Calculations on an ordered substitutional alloy with Hf occupying 1/16 of the Mo sites in Mo [#229] (neutral Mo15Hf supercell, space group Pm-3m, uniaxial tension along [100], transverse stresses relaxed) with r²SCAN yield an ε_trans along [010] at ε_axial = +13.4% of -3.5 %, an ε_trans along [010] at ε_axial = +15% of -4.1 % and an ε_trans along [010] at ε_axial = +17.5% of -4.9 %.